| formula | method | energy from the start [eV] |
|---|---|---|
| Ru: the Ru(0001) surface with 3 N and 3 H added, and 1 Ru removed, structure c7ea86 | r2SCAN | -0.27 |
| SiO2: α-quartz with 3 Ge and 1 O added, and 3 Si removed, in charge state −2, structure ba752c | PBEsol | -1.23 |
| Si: the Si(001) surface with 2 P and 4 H added, structure 3f3fe4 | PBEsol | 1.50 |
| HfO2: polar orthorhombic HfO2 with 1 H added, in charge state +1, structure 340821 | r2SCAN | -0.81 |
| TiN(001) surface with an additional 1 N, 1 Si and 1 Ti (configuration 180543) | PBEsol | -3.26 |
| In2O3: In2O3 with 1 Al, 1 N and 2 H added, and 1 In removed, in charge state −1, structure 67b3df | PBEsol | -3.42 |
| WSe2: monolayer WSe2 with 2 Nb added, and 1 Se and 2 W removed, structure 71b864 | PBEsol | -0.27 |
| Cu: the Cu(111) surface with 2 Si and 2 H added, structure 1fb0e6 | PBEsol | -0.41 |
| C: diamond with 1 N, 2 Si and 1 H added, and 4 C removed, in charge state −1, structure 63d8aa | r2SCAN | -0.76 |
| AlN: AlN with 3 H added, in charge state +1, structure 0e1eaa | PBEsol | -0.84 |
| Al2O3: α-Al2O3 with 1 C and 1 N added, and 1 Al and 2 O removed, structure ee35d2 | PBEsol | -0.60 |
| GaN: GaN with 1 O and 3 H added, and 1 Ga and 1 N removed, in charge state +1, structure fb8a50 | PBEsol | -0.75 |